Task: estimate the MACE-MPA-0 (machine-learned potential) result for PbTiO₂S (P4/mmm, #123).
Answer: elastic stiffness c44 35.60 GPa, ν_VRH 0.270, vL (polycrystal) 5.304 km s⁻¹, polycrystalline transverse sound velocity 2.979 km s⁻¹ and Debye temperature from elastic wave velocities 394.6 K

Task: estimate the PET-OMat-S (machine-learned potential) result for HfSiC2 (P3m1).
Answer: elastic stiffness c44 35.33 GPa

Q: What does r²SCAN give for Pt₃Al (Pm3̄m, #221)?
A: The elastic stiffness c44 is 123.9 GPa, the ν_VRH is 0.319, the vL (polycrystal) is 4.731 km s⁻¹, the polycrystalline transverse sound velocity is 2.440 km s⁻¹ and the Debye temperature from elastic wave velocities is 331.8 K.

Q: What does MACE-MPA-0 (machine-learned potential) give for Li₆CS (P6̄m2, #187)?
A: The elastic stiffness c44 is 22.22 GPa, the ν_VRH is 0.312, the vL (polycrystal) is 6.904 km s⁻¹, the polycrystalline transverse sound velocity is 3.607 km s⁻¹ and the Debye temperature from elastic wave velocities is 524.0 K.

Task: estimate the MACE-MPA-0 (machine-learned potential) result for GaB₂N₂P (P3m1, #156).
Answer: elastic stiffness c44 89.04 GPa, ν_VRH 0.301, calculated Vickers hardness (empirical relation) 13.81 GPa, vL (polycrystal) 8.627 km s⁻¹, polycrystalline transverse sound velocity 4.604 km s⁻¹ and Debye temperature from elastic wave velocities 719.3 K

Task: estimate the MACE-MPA-0 (machine-learned potential) result for Zn₂HfSnO₆ (R3, #146).
Answer: elastic stiffness c44 78.18 GPa, ν_VRH 0.250, vL (polycrystal) 5.689 km s⁻¹, polycrystalline transverse sound velocity 3.286 km s⁻¹ and Debye temperature from elastic wave velocities 475.6 K

Task: estimate the MACE-MPA-0 (machine-learned potential) result for KSbO₂ (R3̄m, #166).
Answer: elastic stiffness c44 27.37 GPa, ν_VRH 0.303, vL (polycrystal) 4.979 km s⁻¹, polycrystalline transverse sound velocity 2.645 km s⁻¹ and Debye temperature from elastic wave velocities 340.1 K

Q: What does SevenNet-0 (machine-learned potential) give for TiTaC₂ (P4/mmm, #123)?
A: The elastic stiffness c44 is 97.99 GPa, the ν_VRH is 0.295, the vL (polycrystal) is 6.851 km s⁻¹, the polycrystalline transverse sound velocity is 3.692 km s⁻¹ and the Debye temperature from elastic wave velocities is 555.8 K.